Computed values

We ran r2SCAN meta-GGA on the YB2C2(111) surface (space group P4/mbm) and found that its work function is 3.3 eV.
When the (151) surface of NbMoB (space group Cmcm) is calculated with r2SCAN meta-GGA, the work function is 3.9 eV.
When the Ta3GaC2(10-12) surface (space group P-3m1) is calculated with r2SCAN meta-GGA, the work function is 3.8 eV.
When the (110) surface of LaZn2Al2 (space group I4/mmm) is calculated with r2SCAN meta-GGA, the work function is 3.7 eV.
We ran r2SCAN meta-GGA on the WMoB(150) surface (space group Cmcm) and found that its work function is 4.8 eV.
When the full-Heusler YPd2Sb(110) surface is calculated with r2SCAN+rVV10, the work function is 3.5 eV.
When the LuPtP(0001) surface (space group P-6m2) is calculated with r2SCAN meta-GGA, the work function is 2.5 eV.
When the Zr2CuSb3(001) surface (space group P-4m2) is calculated with r2SCAN meta-GGA, the work function is 4.7 eV.
When the CrB-type ZrNi(111) surface (without spin polarization) is calculated with r2SCAN meta-GGA, the work function is 3.9 eV.
When the delta-Pd2Al3(0001) surface is calculated with r2SCAN meta-GGA, the work function is 4.4 eV.
When the YNi(211) surface (space group Pm-3m) (without spin polarization) is calculated with r2SCAN meta-GGA, the work function is 3.0 eV.
When the Nb2Si(112) surface (space group I4/mcm) is calculated with r2SCAN meta-GGA, the work function is 3.9 eV.
When the L12 TiIr3(111) surface (space group Pm-3m) is calculated with r2SCAN meta-GGA, the work function is 5.0 eV.
When the LuRu2Si2(001) surface (space group I4/mmm) is calculated with r2SCAN meta-GGA, the work function is 2.7 eV.
When the BaSi(010) surface (space group Cmcm) is calculated with DFT (PBE), the work function is 1.6 eV.
When the (211) surface of Zr3Tl (space group Pm-3n) is calculated with r2SCAN meta-GGA, the work function is 3.7 eV.